Compound, System, Functional, Remark, Reaction threshold energy from thermochemistry at 0 K [eV]
the gas-phase dissociative ionization e⁻ + Os(OH)3 → Os(OH)2⁺ + OH + 2 e⁻, -, CCSD(T)//ωB97X-D3(BJ), "not checked against measurements; includes a large, rough spin-orbit shift; a ground state's spin is unsure", 11.51
gas-phase DEA reaction TiF2Cl + e⁻ → TiFCl⁻ + F, -, ωB97M-V//ωB97X-D3(BJ), not checked against measurements; a ground state's spin is unsure, 4.94
the gas-phase dissociative electron attachment e⁻ + TiClBr2 → TiBr2⁻ + Cl, -, CCSD(T)//ωB97X-D3(BJ), not checked against measurements; a ground state's spin is unsure, 3.19
gas-phase dissociative electron attachment e⁻ + Rh(thd)(CO)2 → Rh(CO)2⁻ + thd, "thd: 2,2,6,6-tetramethyl-3,5-heptanedionato", r2SCAN-D4//ωB97X-D3(BJ), not checked against measurements, 2.10
gas-phase dissociative ionization e⁻ + GaMe(hfac) → Ga(hfac) + CH3⁺ + 2 e⁻, hfac: hexafluoroacetylacetonato, r2SCAN-D4//ωB97X-D3(BJ), not checked against measurements, 11.55
"gas-phase electron–SnO(OH)2 collision process yielding the Sn(OH)2⁺ fragment ion, a neutral O atom and 2 free electrons", -, r2SCAN-D4//ωB97X-D3(BJ), not checked against measurements, 11.80
gas-phase ion-pair formation e⁻ + WCp2H2 → WCp2H⁺ + H⁻ + e⁻, -, r2SCAN-D4//ωB97X-D3(BJ), not checked against measurements, 8.32
"gas-phase electron–BHCl2 collision process yielding the BCl2⁺ fragment ion, a neutral H atom and 2 free electrons", -, CCSD(T)//ωB97X-D3(BJ), not checked against measurements, 11.80